Computed values

PBEsol run on rock-salt LaAs (Fm-3m), (001) surface, 12.2 Å film finished: average nearest-neighbor distance = 3.000 Å, height difference between the highest and lowest nuclei in the film = 9.107 Å, closest atom–atom distance = 2.973 Å